Simulation summary

## gaseous MoSF3, name: trifluorosulfidomolybdenum
binary-encounter-Bethe (BEB) theory on Hartree-Fock orbitals with an ωB97M-V threshold results
remark: not checked against measurements; Hartree-Fock's electronic state may differ from DFT's
σ_ion (total, electron impact, 10 eV): 0.0658 Å²
σ_ion (total, electron impact, 12 eV): 0.211 Å²
σ_ion (total, electron impact, 15 eV): 0.714 Å²
σ_ion (total, electron impact, 20 eV): 2.08 Å²
σ_ion (total, electron impact, 30 eV): 5.00 Å²
σ_ion (total, electron impact, 50 eV): 7.85 Å²